Compound & System & Functional & Remark & Result \\
\hline
adsorbed B atom on the Mo(100) surface & 1.3 B atoms/nm², most stable site & rev-vdW-DF2 & - & maximum host-atom displacement 0.32 Å; lattice distortion energy of the host 0.36 eV \\
atomic P on the N-terminated ε-TaN(10-11) surface & 1.2 P atoms/nm², most stable site & rev-vdW-DF2 & - & maximum host-atom displacement 0.15 Å; lattice distortion energy of the host 0.30 eV \\
transition state of O penetration into the ferromagnetic Ni(111) surface & the most weakly bound atom of an adsorbed layer of 4.2 O atoms/nm² (2 per cell), with the others left on the surface, between its most stable site up to 2.15 Å deep and that 2.15 to 4.3 Å deep & rev-vdW-DF2 & - & maximum host-atom displacement induced by all O atoms in the cell 0.28 Å; E_strain of the host lattice (whole cell, due to all O atoms) 1.93 eV \\
subsurface O_i in NiAl(100) (Al termination) & the most weakly bound atom of an adsorbed layer of 10.6 O atoms/nm² (7 per cell), with the others left on the surface, most stable site 2.15 to 4.3 Å deep & rev-vdW-DF2 & the layer reconstructs the surface, and other reconstructions may be lower; a whole plane shifted sideways, so it may depend on the slab's size; metastable, as a structure with another adatom moved lies lower & maximum host-atom displacement induced by all O atoms in the cell 2.03 Å; E_strain of the host lattice (whole cell, due to all O atoms) 4.28 eV \\